Calculated properties

According to harmonic transition-state theory on r2SCAN+rVV10//rev-vdW-DF2, the reaction MoBr* → Mo* + Br* on Si-terminated tetragonal MoSi2(112) precovered with 7.3 Si per nm² (1.24 nm² cell) (remark: the same calculation in rev-vdW-DF2 missed its lab check on clean surfaces' barriers; the search may have missed a lower arrangement of the layer; only an estimate, as no saddle converged) has a log10 k_fwd (s⁻¹) at 200 °C of 9.0, a log10 k_fwd (s⁻¹) at 300 °C of 9.6 and a log10 k_fwd (s⁻¹) at 400 °C of 10.0.

According to harmonic transition-state theory on rev-vdW-DF2, the surface dissociation step Al(C2H5)Br2* + * → Al(C2H5)Br* + Br* on Al/Sc-terminated Al3Sc(111) (remark: this method missed its lab check on barriers) has a log10 k_fwd (s⁻¹) at 200 °C of 11.5, a log10 k_fwd (s⁻¹) at 300 °C of 11.7, a log10 k_fwd (s⁻¹) at 400 °C of 11.9, a 300 °C reverse rate constant per site at unit coverages, log10(k/s⁻¹) of 10.6 and a log10 of the reactive sticking coefficient at 300 °C of 0.0.